r²SCAN run on P substituting for Ir at the Σ5 (310)[001] symmetric tilt grain boundary in IrAl with the CsCl structure, replacing Ir at the most open boundary site, coverage of one solute atom per 0.85 nm² (remark: not checked against measurements; the solute relaxes over 1 Å off that site) finished: segregation energy from a substitutional site in bulk IrAl (negative if bound) = -2.31 eV